Within HSE06 on r2SCAN+rVV10 geometries, layered hexagonal (held flat) GaN with Mg on 16.7% of the cation sites and Zr on 16.7% of the cation sites (stress-free, one quasi-random Ga32Mg8Zr8N48 cell) (remark: this method missed its lab check) is found to have a calculated bandgap (counting any defect levels) of 2.4 eV.
In-doped wurtzite AlN with In on 33.3% of cation sites ((0001) film at +2% biaxial strain, one quasi-random Al32In16N48 cell, lowest unconstrained path found for polarization reversal in 48 formula units) was studied in HSE06 on r2SCAN+rVV10 geometries, where its calculated bandgap (at the transition state) equals 2.8 eV.
perovskite SrTiO3 with 2 Y for Sr and 1 Sr vacancy in 4 formula units (lowest arrangement found, stress-free, space group Pm) was studied in DD-PBE0 on r2SCAN+rVV10 geometries (remark: not checked against measurements), where its calculated bandgap equals 4.2 eV.
Within DFT (LDA), polar orthorhombic (Pca21) ZrO2 with Si on 6.25% of the cation sites ((001) film at -1% biaxial strain, one quasi-random Zr30Si2O64 cell) (remark: not checked against measurements) is found to have a calculated bandgap (counting any defect levels) of 3.7 eV.
Within DFT-PBEsol, Ga0.75Sc0.25N with 2.08% cation-site Gd doping in the layered-hexagonal (h-BN-type) phase, layers held planar (stress-free, one quasi-random Ga35Sc12GdN48 cell) (remark: the same calculation in HSE06 missed its lab check; 4f levels left out) is found to have a calculated bandgap (counting any defect levels) of 1.5 eV.
Within DFT-r2SCAN, Ge-substituted Zn0.67Mg0.33O in the zinc blende structure, 2.08% of cation sites, charge-balanced by empty cation sites (2.08% of cation sites) (stress-free, one quasi-random Zn30Mg16GeO48 cell) (remark: the same calculation in HSE06 missed its lab check) is found to have a calculated bandgap (counting any defect levels) of 1.6 eV.
Within HSE06 on r2SCAN+rVV10 geometries, wurtzite AlN alloyed with B at 8.33% of cation sites, with B filling contiguous (0001) planes in turn (stress-free, Al44B4N48 cell, lowest unconstrained path found for polarization reversal in 48 formula units) is found to have a calculated bandgap (at the transition state) of 4.9 eV.
Within HSE06 on r2SCAN+rVV10 geometries, scandium-doped Hf0.5Zr0.5O2 in the polar Pca2_1 phase, Sc on 6.25% of cation sites with compensating V_O on 1.56% of O sites ((001) film at -3% biaxial strain, one quasi-random Hf15Zr15Sc2O63 cell, uniform polarization reversal with oxygen crossing the cation planes, through Pbcm) is found to have a calculated bandgap (at the transition state) of 5.3 eV.